Calculated properties

With r2SCAN, we obtain for the (10-1) facet of monoclinic ZrY5N6 (space group C2/m) a WF of 1.88 eV.